Calculated properties

DFT (PBE) run on triclinic TaNb3As3P (P1) finished: ΔE_mix vs. C2 Nb4As3P and C2 Ta4As3P = -0.481 meV/atom